Calculated properties

Calculations on GaInNiTe4 (I-4, no. 82) with GGA-PBEsol yield a ΔEf of -0.17 eV/atom.
With r²SCAN, we obtain for GaFe3N (Cmcm, no. 63) (remark: doubtful) a ΔEf of -0.02 eV/atom.
With r²SCAN, we obtain for Ga2Sc3Al2N7 (I4mm, no. 107) a ΔEf of -1.35 eV/atom.
Calculations on zinc metagermanate (ZnGeO3) (R-3c, no. 167) with MACE-MPA-0 (machine-learned potential) yield a ΔEf of -1.61 eV/atom.